Relaxed structures from a DFT study of a Si vacancy near the interface of Al2O3 on Si(001)

They can include metastable forms and reference structures, such as a clean host or a free molecule. Learned potentials proposed many of the starting structures, and made any amorphous part.

A periodic cell (Al108H8O186Si207, charge +2), relaxed in HSE06:
509
Lattice="10.8885 10.8885 0 -10.8885 10.8885 0 0.0498 0.3116 31.9149" pbc="T T T"
O 1.399 4.203 0.045
O 3.953 7.135 0.031
O -6.986 6.987 0.145
Si -3.005 12.925 0.306
O -1.426 12.661 0.404
Si 0.203 5.264 0.531
Si 5.036 5.966 0.458
Si -5.007 10.276 0.481
Si 6 10.427 0.496
O 0.874 15.054 0.509
Si -2.538 2.555 0.564
Si -5.847 5.879 0.566
Si 7.739 8.796 0.648
Si -0.221 0.424 0.704
Si 2.523 3.171 0.702
Si 2.972 8.265 0.736
Si -3.183 8.735 0.67
Si -0.305 11.456 0.689
Si 2.298 14.186 0.772
Si 2.845 18.938 0.792
O -1.625 15.925 1.744
Si 1.34 6.947 1.809
Si 6.739 7.016 1.78
Si 0.016 15.667 1.808
Si -1.356 4.156 1.885
Si 4.046 4.393 1.94
Si -4.134 6.953 1.858
Si -1.406 9.718 1.858
Si 9.489 9.691 1.93
Si 6.85 12.216 1.858
Si 1.403 1.542 1.972
Si -6.722 9.553 1.999
Si 4.318 9.648 1.99
Si -4.307 12.129 1.968
Si 1.46 12.379 1.962
Si 4.015 15.216 2.007
Si 1.286 17.693 2.124
Si -2.622 16.567 2.958
Si -2.708 5.589 3.175
Si 0.008 8.326 3.17
Si -8.065 11.047 3.242
Si 2.866 11.008 3.235
Si 5.478 13.72 3.153
Si -5.471 13.812 3.188
Si -0.015 2.856 3.333
Si 2.672 5.673 3.319
Si -2.656 11.097 3.317
Si 0.03 19.256 3.298
Si -5.329 8.304 3.386
Si 5.539 8.265 3.38
Si 8.195 11.026 3.374
Si 0.263 13.859 3.361
Si 2.821 16.559 3.501
Si -3.938 15.14 4.425
Si -4.054 4.214 4.547
Si 1.416 9.674 4.541
Si 1.361 4.251 4.647
Si -1.349 6.969 4.558
Si -9.456 9.718 4.618
Si -6.767 12.443 4.617
Si 4.164 12.404 4.615
Si -1.278 12.533 4.59
Si -1.339 17.832 4.565
Si -1.333 1.505 4.703
Si 4.097 6.962 4.667
Si 6.887 9.625 4.72
Si -3.982 9.706 4.691
Si -6.69 7.017 4.775
Si 1.547 15.12 4.827
Si 0.082 11.083 5.9
Si -2.678 13.827 5.946
Si -5.346 16.457 5.886
Si 0.07 0.155 6.005
Si -2.706 2.9 5.989
Si 2.748 2.89 5.984
Si -5.339 5.572 6.008
Si 0.01 5.629 5.973
Si -2.635 8.32 6.005
Si 2.746 8.344 5.984
Si -8.121 8.368 6.027
Si 5.502 11.035 6.002
Si -5.392 11.082 5.987
Si 0.048 16.504 5.988
Si -2.643 19.152 6.029
Si 2.877 13.723 6.091
Si 4.17 4.24 7.283
Si -1.332 4.26 7.342
Si 6.845 6.917 7.337
Si 1.4 6.974 7.335
Si -1.259 9.721 7.3
Si 4.114 9.685 7.349
Si -4.016 12.443 7.327
Si -1.316 15.151 7.342
Si -1.272 20.549 7.347
Si 1.41 1.523 7.364
Si -4 6.953 7.361
Si -6.754 9.72 7.364
Si 1.425 12.379 7.353
Si 6.858 12.407 7.364
Si 4.204 15.126 7.393
Si 1.412 17.868 7.358
Si 0.032 2.886 8.701
Si -2.65 5.613 8.734
Si 2.804 5.602 8.657
Si -5.386 8.328 8.695
Si 5.487 8.307 8.688
Si 0.067 8.36 8.69
Si 2.764 11.023 8.728
Si 8.248 11.033 8.694
Si -8.12 11.055 8.728
Si -2.636 11.061 8.669
Si -5.393 13.792 8.684
Si 0.045 13.76 8.687
Si 5.527 13.773 8.746
Si -2.67 16.488 8.719
Si 2.798 16.489 8.696
Si 0.072 19.225 8.728
Si 1.428 4.248 10.019
Si -1.294 7.012 10.049
Si -3.996 9.69 10.029
Si 6.877 9.669 10.036
Si -6.746 12.423 10.036
Si 4.133 12.404 10.046
Si 1.418 15.127 10.031
Si -1.307 1.513 10.09
Si -4.002 4.244 10.09
Si 4.143 6.945 10.064
Si -6.735 6.958 10.07
Si -9.475 9.69 10.101
Si 1.407 9.677 10.101
Si -1.305 12.407 10.082
Si -4.029 15.127 10.065
Si -1.311 17.879 10.056
Si 2.76 2.863 11.387
Si -5.336 5.623 11.443
Si 0.075 5.636 11.36
Si -8.109 8.306 11.426
Si -2.66 8.338 11.436
Si 2.774 8.297 11.426
Si 8.222 8.329 11.443
Si -5.347 11.081 11.359
Si 5.534 11.068 11.368
Si 2.757 13.745 11.392
Si -2.7 13.755 11.436
Si -5.343 16.508 11.439
Si 0.059 16.509 11.368
Si 0.044 0.152 11.479
Si -2.685 2.867 11.455
Si 0.04 11.037 11.472
Si -1.316 4.307 12.698
Si -6.683 9.698 12.668
Si 4.194 9.693 12.674
Si -6.715 15.077 12.693
Si 4.176 15.079 12.691
Si -1.338 15.188 12.698
Si 1.421 1.529 12.812
Si 1.398 6.942 12.789
Si -3.969 6.976 12.848
Si -1.354 9.695 12.848
Si 9.533 9.694 12.85
Si -4.045 12.384 12.833
Si 1.412 12.414 12.809
Si 6.84 12.383 12.835
Si 1.396 17.831 12.779
Si -3.977 17.86 12.851
Si 2.837 5.526 14.012
Si 2.839 16.417 14.007
Si -0.03 2.955 14.059
Si -5.349 8.427 14.101
Si 5.535 8.427 14.104
Si -8.012 10.996 14.059
Si 2.866 11 14.061
Si -0.042 13.837 14.051
Si -2.591 5.579 14.216
Si -0.002 8.285 14.162
Si -5.427 13.762 14.165
Si 5.461 13.767 14.168
Si -2.599 16.465 14.22
Si 0.001 19.173 14.16
Si -2.728 11.044 14.27
Si 8.159 11.047 14.274
Si -6.721 6.974 15.266
Si 4.164 6.972 15.263
Si 1.45 15.086 15.347
Si 1.459 4.197 15.363
Si -9.428 9.668 15.358
Si 1.451 9.672 15.359
Si -1.382 1.665 15.515
Si -4.032 4.207 15.525
Si -1.382 12.549 15.513
Si -4.04 15.092 15.524
Si -6.773 12.37 15.553
Si 4.1 12.384 15.553
Si -1.277 6.948 15.676
Si -4.103 9.686 15.706
Si 6.774 9.698 15.709
Si -1.282 17.841 15.672
Si -10.408 11.497 16.384
Si 0.475 11.496 16.396
Si -5.17 5.912 16.644
Si 5.711 5.91 16.64
Si 2.678 8.132 16.611
Si -8.72 13.177 16.556
Si 2.15 13.185 16.561
Si 2.683 19.019 16.624
Si 0.524 16.696 16.739
Si 0.526 5.808 16.754
Si -2.897 8.109 17.024
Si -2.927 13.614 17.031
Si 7.963 13.619 17.042
Si -2.908 19.003 17.018
Si -5.279 11.316 17.079
Si 5.59 11.336 17.079
O 1.577 7.018 17.157
O 1.578 17.901 17.16
O -4.023 6.923 17.296
O -4.033 17.816 17.283
O -3.909 12.266 17.503
O 6.963 12.281 17.506
H 0.173 0.326 17.817
H 4.939 5.354 17.768
O -7.298 8.706 17.817
O 3.579 8.721 17.8
H 0.166 11.231 17.835
H 4.944 16.235 17.766
O 2.172 2.353 18.222
O 0.427 5.049 18.207
O 2.128 13.252 18.232
O 0.434 15.925 18.185
O -2.35 8.76 18.394
O 8.521 8.757 18.393
O -2.605 3.334 18.484
O -2.603 14.225 18.466
O -5.669 11.247 18.723
O 5.175 11.297 18.716
Al 1.049 3.619 19.231
O -9.423 10.027 19.287
O 1.484 10.029 19.306
Al -9.288 11.734 19.262
Al 1.589 11.74 19.28
Al 1.036 14.512 19.252
Al -3.854 11.766 19.39
Al 7.01 11.792 19.392
Al -7.165 8.258 19.471
Al 3.705 8.266 19.451
O 2.484 4.653 19.6
O -5.46 7.6 19.648
O 5.395 7.597 19.631
O -2.095 11.489 19.613
O 8.769 11.502 19.607
O 2.471 15.558 19.622
O 0.339 2.046 19.685
Al 1.151 6.034 19.748
Al 1.137 16.945 19.709
O 0.351 12.929 19.775
O -5.483 15.556 19.828
O 5.399 15.6 19.846
O -2.997 16.496 19.832
O -2.968 5.593 19.883
Al -2.223 9.626 19.932
Al 8.63 9.65 19.92
O 2.234 7.464 20.01
Al -4.659 17.024 20.034
O 2.231 18.36 20.007
Al -3.255 3.762 20.146
Al -4.623 6.146 20.069
O -0.201 7.2 20.11
Al -3.277 14.656 20.114
O -0.223 18.104 20.061
O -3.956 10.159 20.324
O 6.882 10.179 20.285
O -4.311 13.166 20.305
O 6.57 13.186 20.325
Al 0.834 19.665 20.346
Al 0.851 8.767 20.355
Al -6.435 11.096 20.398
Al 4.422 11.113 20.391
O -7.994 11.913 20.485
O 2.871 11.947 20.517
O 0.231 15.59 20.537
Al -1.061 1.593 20.625
Al 3.891 4.378 20.564
O 0.259 4.664 20.573
Al 3.886 15.338 20.582
Al -1.807 17.545 20.643
Al -1.761 6.608 20.713
O -6.594 9.403 20.702
O 4.263 9.42 20.671
Al -1.081 12.474 20.668
O -0.71 9.638 20.84
O -0.744 20.506 20.819
Al 5.997 8.743 20.936
Al -4.856 8.729 20.965
O -2.781 8.094 21.087
O -1.84 14.024 21.147
O -2.849 19.01 21.062
O -1.83 3.119 21.178
O -6.769 13.872 21.621
O 4.12 13.946 21.631
O -4.744 6.594 21.828
O 6.117 6.554 21.789
O -5.635 11.587 21.917
O 5.183 11.631 21.918
O -0.285 0.919 22.041
O 3.401 5.434 22.001
Al -8.097 12.744 22.045
Al 2.808 12.828 22.047
Al -5.039 13.357 22.046
O 3.411 16.402 22.034
Al -0.473 4.398 22.136
O 1.374 9.164 22.125
Al 5.829 13.385 22.062
O -3.971 14.922 22.051
O 6.916 14.931 22.083
Al -0.497 15.414 22.095
O 1.365 20.071 22.119
O -0.387 11.817 22.17
O -1.843 16.625 22.19
O -1.805 5.683 22.258
O 1.514 14.062 22.34
O 1.51 3.06 22.387
Al -0.228 9.993 22.549
Al -0.244 20.92 22.515
Al 4.666 6.379 22.737
O -4.594 9.123 22.737
O 6.154 9.139 22.709
Al 4.675 17.355 22.766
Al -2.667 8.436 22.881
Al 8.187 8.449 22.855
Al -4.173 10.917 22.894
Al 6.602 10.936 22.931
O -3.496 12.541 22.891
O 7.307 12.561 22.943
Al -2.577 14.019 22.929
Al -2.588 3.1 22.985
Al 2.165 4.589 22.969
Al 2.153 15.578 22.978
O 0.703 16.542 23.015
Al -3.661 5.566 23.116
O 0.714 5.552 23.051
Al -3.672 16.458 23.067
O -0.88 8.269 23.231
O -0.918 19.218 23.194
O 3.98 7.856 23.252
O -6.867 7.986 23.255
O -2.448 10.207 23.298
O 8.275 10.21 23.26
O -8.716 11.709 23.319
Al 2.412 8.596 23.373
Al -8.438 8.777 23.399
O 2.028 11.939 23.368
Al 0.426 12.879 23.397
O -0.826 14.16 23.395
Al 0.407 1.788 23.509
O -0.842 3.147 23.452
O -5.593 13.575 23.942
Al 0.027 17.923 23.922
O -3.263 18.046 23.918
Al 0.002 6.91 23.956
O -3.203 7.164 23.994
O 5.154 13.56 23.987
O -5.394 16.405 23.995
O 5.464 16.433 24.01
Al 4.941 9.138 24.214
O -0.186 21.702 24.242
O -2.948 4.338 24.327
Al -5.876 9.158 24.293
O -2.902 15.245 24.287
O 2.982 4.101 24.429
O 0.063 10.644 24.365
O 3.159 9.736 24.522
O -5.119 10.793 24.48
O 5.63 10.804 24.492
O 2.904 15 24.464
O 1.476 7.724 24.604
O 1.49 18.725 24.564
Al -6.144 15.038 24.688
Al 4.702 15.065 24.705
O -7.674 9.717 24.769
Al 9.085 10.464 24.826
Al -1.64 10.505 24.855
Al 1.979 11.046 24.945
Al -5.829 12.26 25.041
Al -8.76 11.322 25.083
Al 4.853 12.236 25.078
O 1.053 2.035 25.271
O -0.592 17.056 25.336
O -0.607 6.089 25.389
O 0.6 13.232 25.5
Al -2.011 5.027 25.604
Al 7.328 7.68 25.585
O 5.646 8.28 25.635
O 3.152 12.337 25.598
Al -2.012 16.012 25.559
Al -3.464 7.702 25.661
O -5.147 8.279 25.674
O 8.482 9.031 25.695
O -7.438 12.423 25.669
O -2.44 9.241 25.828
Al 2.223 13.974 25.844
Al 2.343 3.111 25.855
O -2.018 11.952 25.884
O 8.501 11.476 26.168
Al 2.052 19.354 26.171
Al 1.969 8.24 26.26
O -3.125 6.117 26.443
O -9.459 10.22 26.431
O -3.225 16.988 26.352
O 1.514 10.026 26.486
O -5.012 12.763 26.525
O 5.717 12.792 26.545
O -6.404 15.101 26.466
O 4.547 15.218 26.479
O 1.881 4.828 26.62
Al -0.935 13.299 26.7
O 1.897 15.771 26.668
O 3.495 18.311 26.748
O -1.038 4.162 26.83
O 3.459 7.329 26.787
O -1.022 15.148 26.85
Al 0.35 16.708 26.872
Al 0.289 5.623 26.953
Al -3.445 12.213 26.973
Al 3.465 5.591 27.118
Al 7.25 12.198 27.12
Al 3.511 16.584 27.087
O 0.851 18.435 27.187
O 0.783 7.398 27.271
Al -5.703 8.054 27.42
Al 5.158 8.057 27.425
Al 8.174 9.707 27.359
Al -2.648 9.562 27.583
O 2.814 13.721 27.646
O 7.198 8.236 27.698
O -8.173 13.647 27.721
Al -6.147 13.625 27.653
Al 4.732 13.745 27.7
Al 0.372 21.662 27.75
O -3.654 8.184 27.794
Al 0.513 10.674 27.781
O -2.652 13.471 27.783
O -0.996 20.525 27.925
Al -1.269 2.872 27.967
O -0.924 9.632 27.998
O -0.146 12.325 28.016
O -3.726 10.88 28.097
O 7.891 13.474 28.117
Al -3.354 17.408 28.076
O -5.28 6.449 28.219
O 5.614 6.425 28.195
Al -3.277 6.483 28.184
O 6.998 10.838 28.189
O -0.308 1.43 28.327
O -1.452 17.599 28.298
O -6.138 9.396 28.359
O 4.654 9.364 28.395
Al -0.312 18.923 28.453
O -1.463 6.816 28.591
Al -0.226 8.019 28.587
O 0.521 5.118 28.716
Al 1.924 15.089 28.653
O 0.514 16.1 28.674
Al 1.926 4.079 28.843
O -6.484 12.149 28.766
O 4.419 12.21 28.806
O -5.125 14.497 28.83
O 3.34 16.127 28.843
O 3.403 5.08 28.865
Al -8.225 12.304 28.941
Al 2.703 12.419 28.909
Al -1.208 15.83 28.865
O -9.149 10.805 28.975
O 1.785 10.938 29.028
O 5.596 14.618 28.991
Al -5.398 10.733 29.084
Al 5.42 10.7 29.131
O -2.993 15.979 29.104
Al -3.322 14.255 29.233
O -2.944 5.133 29.285
Al -5.756 16.081 29.379
Al 7.285 14.432 29.533
Al 5.003 16.239 29.454
Al -1.086 5.3 29.631
O -1.046 3.413 29.656
Al -0.069 12.984 29.746
O 1.589 13.623 29.697
O -1.208 14.279 29.732
O 1.621 2.588 29.878
O 0.522 8.66 29.945
O 0.357 19.371 29.929
Al -0.069 2 30.174
Al 1.246 20.708 30.42
Al 1.255 10.057 30.5
O -5.17 10.815 30.809
O 5.69 10.881 30.841
O -3.542 13.518 30.809
O 0.141 11.532 30.948
O -10.564 11.259 31.048
O -5.373 16.43 31.007
O 5.52 16.458 31.058
O -0.618 5.959 31.158
H -2.73 8.7 31.187
H 8.238 8.74 31.185
O 7.519 13.994 31.164
H 2.99 14.251 31.379
H -7.504 13.748 31.535
O -8.515 9.413 31.613
O 2.414 9.732 31.682
O -1.113 1.972 31.905
